Computed values

GFN1-xTB (tight binding) predicts that ZrMoS4 (space group R3m, no. 160) has a density of states within about 0.4 eV of the Fermi level of 0.210 states/eV per atom.
vdW-DF2 gives a neutral Nb antisite on the Ti site (NbTi) in Ti2TaNbSi8 (space group Cm, no. 8) (24 atoms per supercell) a density of states within about 0.4 eV of the Fermi level of 0.407 states/eV per atom.
PBEsol gives a neutral Pt vacancy defect (VPt) in 1T-PtSe2 (27 atoms per supercell) a density of states within about 0.4 eV of the Fermi level of 0.295 states/eV per atom.
PBEsol gives Al2In2Sb3N (space group Cmm2, no. 35) (remark: doubtful) a density of states within about 0.4 eV of the Fermi level of 0.246 states/eV per atom.
r2SCAN predicts that C substituting for N in ZrN (space group P63/mmc) (5.56% C) has a density of states within about 0.4 eV of the Fermi level of 0.259 states/eV per atom.
GFN1-xTB (tight binding) predicts that Cl substituting for Se (site 6 of 6) in SnPt3S2Se6 (space group P3m1) (4.17% Cl) (remark: doubtful: it relaxed to a cell whose proportions differ from the given one's by over 8%) has a density of states within about 0.4 eV of the Fermi level of 0.422 states/eV per atom.
PBEsol gives a neutral vacancy (VW) in alpha-W (32 atoms per supercell) a density of states within about 0.4 eV of the Fermi level of 0.473 states/eV per atom.
PBEsol gives Hf3W3Sb2 (space group R32, no. 155) a density of states within about 0.4 eV of the Fermi level of 0.564 states/eV per atom.
optB88-vdW predicts that Pt4SSe7 (space group Pm, no. 6) has a density of states within about 0.4 eV of the Fermi level of 0.234 states/eV per atom.
LAK gives HfTiW2O8 (space group P1, no. 1) a density of states within about 0.4 eV of the Fermi level of 0.404 states/eV per atom.
PBEsol gives Hf2Zr3N5 (space group C2/m) a density of states within about 0.4 eV of the Fermi level of 0.320 states/eV per atom.
LDA gives Bi at the Nb position (BiNb) in NbWS2Se2 (space group P-6m2, no. 187) (1-in-4 replacement) a density of states within about 0.4 eV of the Fermi level of 0.368 states/eV per atom.
PBEsol predicts that TaNbN2 (space group Pmm2) has a density of states within about 0.4 eV of the Fermi level of 0.093 states/eV per atom.
LDA predicts that RuIr3Ni2Si3 (space group P3m1, no. 156) has a density of states within about 0.4 eV of the Fermi level of 0.686 states/eV per atom.
LDA gives O substituting for P in Na2Mn2PAs (space group P4mm) (1 in 4) a density of states within about 0.4 eV of the Fermi level of 0.571 states/eV per atom, a spin polarisation near the Fermi level of -9.36 %, a net spin moment of the cell of 14.73 μB and a largest spin moment on one atom of 2.328 μB.
RPBE gives P at the C position (PC) in ZrTaC2 (space group R-3m, no. 166) (1-in-14 replacement) a density of states within about 0.4 eV of the Fermi level of 0.289 states/eV per atom.
LDA predicts that N at the C position (NC) (next to 3 Nb and 3 Ta) in Ti2NbTa2C5 (space group R3m, no. 160) (20% N doping) (remark: doubtful: the average over energy may be far from the value at the Fermi level itself, and can even change the other way) has a density of states within about 0.4 eV of the Fermi level of 0.326 states/eV per atom.
revPBE gives Al at the In position (AlIn) in LaNbInC (space group P6_3mc, no. 186) (12.5% Al doping) a density of states within about 0.4 eV of the Fermi level of 0.656 states/eV per atom.
optB88-vdW predicts that a (010)-oriented MnP-type PtSi surface (slab thickness = 7.2 Å) has a density of states within about 0.4 eV of the Fermi level of 0.393 states/eV per atom.
r2SCAN predicts that a neutral Zr vacancy defect (VZr) (site 1 of 2) in Zr4MoC5 (space group R-3m, no. 166) (30 atoms per supercell) has a density of states within about 0.4 eV of the Fermi level of 0.269 states/eV per atom.
LDA predicts that a neutral Cu vacancy in NiAs-type SnCu (space group P63/mmc) (32-atom cell) has a density of states within about 0.4 eV of the Fermi level of 0.316 states/eV per atom.
PBEsol predicts that a neutral Pt vacancy defect (VPt) in NiAs-type PtBi (48 atoms per supercell) (remark: doubtful) has a density of states within about 0.4 eV of the Fermi level of 0.566 states/eV per atom.
r2SCAN predicts that Ca4Si6BC (space group R3, no. 146) has a density of states within about 0.4 eV of the Fermi level of 0.214 states/eV per atom.
PBEsol gives N at the C position (NC) (site 3 of 3) in Zr3Ta2C5 (space group R-3m, no. 166) (20% N doping) a density of states within about 0.4 eV of the Fermi level of 0.269 states/eV per atom.
LDA predicts that rock-salt VC has a density of states within about 0.4 eV of the Fermi level of 0.526 states/eV per atom.
LAK gives ZrSnTe (space group P4/nmm, no. 129) a density of states within about 0.4 eV of the Fermi level of 0.229 states/eV per atom.
WC gives Fe3Pt6Ni2Ag (space group C2/m, no. 12) a density of states within about 0.4 eV of the Fermi level of 0.875 states/eV per atom, a spin polarisation near the Fermi level of -51.58 % and a largest spin moment on one atom of 3.255 μB.
PBE gives Li at the Au position (LiAu) in Nb3Au (space group Pm-3n, no. 223) (1-in-8 replacement) a density of states within about 0.4 eV of the Fermi level of 1.135 states/eV per atom.
LDA predicts that Ga5As2Sb3 (space group R3m, no. 160) has a density of states within about 0.4 eV of the Fermi level of 0.058 states/eV per atom.
PBEsol gives AlV2Re (space group Fm-3m, no. 225) a density of states within about 0.4 eV of the Fermi level of 1.137 states/eV per atom, a highest zone-centre vibration of the computed cell of 363.2 cm⁻¹ and an energy of mixing from AlRe3 and AlV3 in the Fm-3m structure of -144.9 meV/atom.
r2SCAN predicts that Ni3IrGe2Si2 (space group I4mm, no. 107) has a density of states within about 0.4 eV of the Fermi level of 0.218 states/eV per atom.
PBE predicts that a sheet of ZrSnSTeSe2 has a density of states within about 0.4 eV of the Fermi level of 0.229 states/eV per atom.